DFT results

MVS run on rhombohedral SrSc2FeO6 (space group R-3, no. 148) finished: density of states within about 0.2 eV of the Fermi energy = 0.513 states/eV per atom, electron spin polarization in an energy window around EF = 100 %, largest on-site spin moment = 3.481 Bohr magnetons
DFT (LDA) run on V2PdCu (space group P4/mmm), +3% shear strain between [001] and [110] finished: density of states within about 0.2 eV of the Fermi energy = 1.010 states/eV per atom, average vF = 3.073 10⁵ m/s
DFT-PBEsol run on YRu (space group R-3m) finished: density of states within about 0.2 eV of the Fermi energy = 0.717 states/eV per atom, average vF = 5.670 10⁵ m/s, modulus of rigidity (Hill average) = 30.55 GPa, VRH-averaged elastic modulus E = 83.75 GPa, relative energy E_rel vs. the CsCl-type polymorph = 340.9 meV per atom, Poisson's ratio (Hill) = 0.371
rMS-RPBEl run on hexagonal Hf4MgC2As (space group P-6m2, no. 187) finished: density of states within about 0.2 eV of the Fermi energy = 0.571 states/eV per atom
WC run on cubic WRhCoCu (space group F-43m, no. 216) finished: density of states within about 0.2 eV of the Fermi energy = 0.863 states/eV per atom, average vF = 2.069 10⁵ m/s, electron spin polarization in an energy window around EF = 25.08 %
DFT-HSE06 run on tetragonal Ba4Mg3Cd (space group P4/mmm, no. 123) finished: density of states within about 0.2 eV of the Fermi energy = 0.775 states/eV per atom, modulus of rigidity (Hill average) = 13.13 GPa, VRH-averaged elastic modulus E = 31.35 GPa, C11 = 28.12 GPa, C12 = 11.86 GPa, C13 = 11.19 GPa
r2SCAN+rVV10 run on monoclinic MoIrAu (space group P2_1/m, no. 11), on the lattice of MoIrNi finished: density of states within about 0.2 eV of the Fermi energy = 0.523 states/eV per atom
LAK run on rhombohedral Ni2AuSn4 (space group R-3m, no. 166), at 2.5 GPa finished: density of states within about 0.2 eV of the Fermi energy = 0.299 states/eV per atom
rVV10 run on VSn2Se6 (space group P-31m) (remark: not the ground state; doubtful) finished: density of states within about 0.2 eV of the Fermi energy = 0.604 states/eV per atom, modulus of rigidity (Hill average) = 15.13 GPa, VRH-averaged elastic modulus E = 40.11 GPa, C11 = 88.10 GPa, C12 = 30.26 GPa, C13 = 23.84 GPa
DFT-PBEsol run on orthorhombic Li2Al (space group Cmcm, no. 63), on the lattice of Ti2Al (remark: doubtful: a control may not isolate what it is meant to, or may not be quite as described) finished: density of states within about 0.2 eV of the Fermi energy = 0.343 states/eV per atom
GAM run on rhombohedral Hf4Co2Cu (space group R-3m, no. 166) finished: density of states within about 0.2 eV of the Fermi energy = 1.031 states/eV per atom
BEEF-vdW run on rhombohedral PbRhF6 (space group R-3, no. 148) finished: density of states within about 0.2 eV of the Fermi energy = 0.813 states/eV per atom, electron spin polarization in an energy window around EF = -85.52 %, largest on-site spin moment = 0.626 Bohr magnetons
vdW-DF2 run on W4Pd (space group Fmmm) finished: density of states within about 0.2 eV of the Fermi energy = 0.592 states/eV per atom
DFT-HSE06 run on L11 PtCu (space group R-3m), -1.5% uniaxial strain along [11-20] finished: density of states within about 0.2 eV of the Fermi energy = 0.270 states/eV per atom, average vF = 11.45 10⁵ m/s
DFT-HSE06 run on PbSn2HgS4 (space group P2/m) finished: density of states within about 0.2 eV of the Fermi energy = 0.076 states/eV per atom
GFN1-xTB (tight binding) run on rhombohedral GeSi8C (space group R3m, no. 160), -3% uniaxial strain along [11-20] (remark: doubtful: this method may have relaxed the cell to another structure than the given one) finished: density of states within about 0.2 eV of the Fermi energy = 0.074 states/eV per atom, strain-induced change in total energy = -9.176 meV per atom, longitudinal stress in uniaxial tension (+) or compression (−) = -1.065 GPa
DFT-HSE06 run on Ti3SiB (space group Cmcm), at 2 GPa finished: density of states within about 0.2 eV of the Fermi energy = 0.478 states/eV per atom
DFT-PBEsol run on tetragonal AgCuPS4 (space group I-4, no. 82), -0.75% biaxial strain in the (001) plane finished: density of states within about 0.2 eV of the Fermi energy = 0.698 states/eV per atom, strain-induced change in total energy = 0.395 meV per atom, average in-plane stress (tensile positive) = -0.252 GPa
r2SCAN-L run on tetragonal LaCu2Ga2 (space group P4/nmm, no. 129) finished: density of states within about 0.2 eV of the Fermi energy = 0.613 states/eV per atom
WC run on trigonal NbV5 (space group P-3m1, no. 164), -1% uniaxial strain along [0001] finished: density of states within about 0.2 eV of the Fermi energy = 1.627 states/eV per atom
DFT-PBEsol run on tetragonal TiIrRhGa (space group I-4m2, no. 119) finished: density of states within about 0.2 eV of the Fermi energy = 0.267 states/eV per atom, average vF = 6.727 10⁵ m/s
DFT-PBEsol run on hexagonal SnSi2 (space group P6/mmm, no. 191) finished: density of states within about 0.2 eV of the Fermi energy = 0.546 states/eV per atom, average vF = 11.11 10⁵ m/s, energy difference ΔE with respect to the C2/m phase = 102.7 meV per atom
DFT-HSE06 run on cubic MgPtNiIn (space group F-43m, no. 216), at 8 GPa finished: density of states within about 0.2 eV of the Fermi energy = 0.349 states/eV per atom, average vF = 9.696 10⁵ m/s
DFT-HSE06 run on CoPtNi2Si4 (space group I4mm), -2.4% biaxial strain in the (001) plane finished: density of states within about 0.2 eV of the Fermi energy = 0.184 states/eV per atom, strain-induced change in total energy = 14.87 meV per atom, average in-plane stress (tensile positive) = -8.821 GPa